When Mo replacing Ta (Mo(Ta)) in tantalum phosphide (space group I41md, tetragonal) (1 of 18 replaced) is calculated with r²SCAN, the cell length a is 3.316 Å, the avg. dopant–NN distance (6 neighbors) is 2.504 Å and the ΔV_atom/V_atom is -0.542 %.
We ran r²SCAN on Bi replacing Te (Bi(Te)) in Cs2Mn3Te4 (space group Ibam, orthorhombic) (1 of 16 replaced) (remark: not the ground state) and found that its cell length a is 6.625 Å, its b is 13.03 Å, its cell parameter along the c axis is 15.55 Å, its avg. dopant–NN distance (3 neighbors) is 2.815 Å and its ΔV_atom/V_atom is -0.158 %.
We ran r²SCAN on Cr replacing W (Cr(W)) in WTi2SiC4 (space group P3m1, trigonal) (1 of 4 replaced) and found that its cell length a is 3.253 Å, its cell parameter along the c axis is 10.67 Å, its avg. dopant–NN distance (4 neighbors) is 1.962 Å and its ΔV_atom/V_atom is -0.951 %.
When Hg replacing Mg (Hg(Mg)) in wurtzite magnesium telluride (1 of 18 replaced) is calculated with r²SCAN, the cell length a is 4.576 Å, the cell parameter along the c axis is 7.463 Å, the avg. dopant–NN distance (4 neighbors) is 2.854 Å and the ΔV_atom/V_atom is 0.299 %.